Simulation summary

a-InGaZnO4 (low density, 5.53 g/cc), O atom (bonded to 1 In and 3 Zn; 3.54 Å from the defect) at an O vacancy (charge +2; the missing O was bonded to 1 Ga and 2 Zn; nearest metals Zn at 2.2 Å, Ga at 2.3 Å, Zn at 2.5 Å, Zn at 3.1 Å and Ga at 3.7 Å) by HSE06 on r2SCAN geometries (remark: such values missed their lab check; a learned potential made the glass) => quadrupole coupling C_Q of ¹⁷O 2.84 MHz
amorphous ternary oxide containing gallium and zinc in a mole ratio of 5 to 1, O atom (bonded to 2 Ga and 1 Zn at 1.89 to 1.91 Å), pristine, quenched model 1 by r²SCAN (remark: such values missed their lab check; a learned potential made the glass) => quadrupole coupling C_Q of ¹⁷O 4.20 MHz, field-gradient asymmetry η 0.53
a-InGaZnO (In:Ga:Zn = 1:3:2), O atom (bonded to 4 Zn at 1.93 to 2.05 Å), pristine, quenched model 2 by LAK on r2SCAN geometries (remark: such values missed their lab check; a learned potential made the glass) => quadrupole coupling C_Q of ¹⁷O -1.88 MHz
non-crystalline Ga2O3, O atom (bonded to 3 Ga at 1.85 to 1.91 Å), pristine, quenched model 3 by r2SCAN with semicore states (remark: such values missed their lab check; a learned potential made the glass) => quadrupole coupling C_Q of ¹⁷O 5.69 MHz
amorphous In-Zn oxide (In:Zn = 1:2), O atom (bonded to 1 In and 3 Zn at 1.90 to 2.15 Å), defect-free, quenched sample 1 by r²SCAN (remark: such values missed their lab check; a learned potential made the glass) => quadrupole coupling C_Q of ¹⁷O -2.68 MHz, field-gradient asymmetry η 0.61
amorphous ternary oxide containing gallium and zinc in a mole ratio of 1 to 1, O atom (bonded to 1 Ga and 2 Zn; 2.41 Å from the defect) at interstitial H (charge -1; as a hydroxyl; nearest metals Zn at 2.3 Å, Ga at 2.3 Å, Ga at 2.5 Å, Ga at 3.2 Å and Zn at 3.3 Å) by HSE06 on r2SCAN geometries (remark: such values missed their lab check; a learned potential made the glass; it may ionize in a larger cell; metals trap two of the electrons, and in HSE06 such forms are almost never as stable as charge +1; includes a lasting rearrangement of the glass) => quadrupole coupling C_Q of ¹⁷O 6.14 MHz
non-crystalline In2O3, O atom (bonded to 4 In; 2.81 Å from the defect) at an O vacancy holding two H (charge +2; as one H on metal and a hydroxyl; the missing O was bonded to 4 In; nearest metals In at 1.9 Å, In at 2.2 Å, In at 2.3 Å, In at 2.5 Å and In at 3.7 Å) by HSE06 on r2SCAN geometries (remark: such values missed their lab check; a learned potential made the glass) => quadrupole coupling C_Q of ¹⁷O 2.19 MHz
a-InGaZnO (In:Ga:Zn = 2:1:1), O atom (bonded to 2 In, 1 Ga and 1 Zn at 1.90 to 2.29 Å), pristine, quenched model 3 by HSE06 on r2SCAN geometries (remark: such values missed their lab check; a learned potential made the glass) => quadrupole coupling C_Q of ¹⁷O -3.18 MHz
amorphous Ga-Zn oxide (Ga:Zn = 1:5), O atom (bonded to 3 Zn; 3.75 Å from the defect) at interstitial H (charge +1; as a hydroxyl; nearest metals Zn at 2.4 Å, Zn at 2.6 Å, Zn at 2.6 Å, Zn at 2.6 Å and Zn at 2.7 Å) by HSE06 on r2SCAN geometries (remark: such values missed their lab check; a learned potential made the glass) => quadrupole coupling C_Q of ¹⁷O 5.14 MHz
a-InGaZnO (In:Ga:Zn = 1:1:2), O atom (bonded to 2 Ga and 1 Zn; 2.03 Å from the defect) at an O vacancy holding one H (charge -1; as H on metal; the missing O was bonded to 2 Ga and 1 Zn; nearest metals In at 1.8 Å, Zn at 2.1 Å, Ga at 2.7 Å, In at 3.0 Å and Ga at 3.1 Å) by r²SCAN (remark: such values missed their lab check; a learned potential made the glass; it may ionize in a larger cell; metals trap two of the electrons, and in HSE06 such forms are almost never as stable as charge +1) => quadrupole coupling C_Q of ¹⁷O 4.01 MHz, field-gradient asymmetry η 0.62
amorphous In-Ga-Zn oxide (In:Ga:Zn = 3:1:1), O atom (bonded to 3 In and 1 Zn; 3.51 Å from the defect) at interstitial H (charge +1; as a hydroxyl; nearest metals In at 2.4 Å, In at 2.5 Å, In at 2.6 Å, Ga at 3.1 Å and In at 3.1 Å) by r²SCAN (remark: such values missed their lab check; a learned potential made the glass) => quadrupole coupling C_Q of ¹⁷O 3.56 MHz, field-gradient asymmetry η 0.39
a-InGaZnO (In:Ga:Zn = 3:2:1), O atom (bonded to 3 In; to 4 In without the defect; 2.37 Å from the defect) at an O vacancy holding one H (charge +1; as H on metal; the missing O was bonded to 2 In and 1 Zn; nearest metals In at 1.9 Å, Zn at 2.3 Å, In at 2.6 Å, Ga at 2.9 Å and Ga at 3.3 Å) by LAK on r2SCAN geometries (remark: such values missed their lab check; a learned potential made the glass; includes a lasting rearrangement of the glass) => quadrupole coupling C_Q of ¹⁷O 4.03 MHz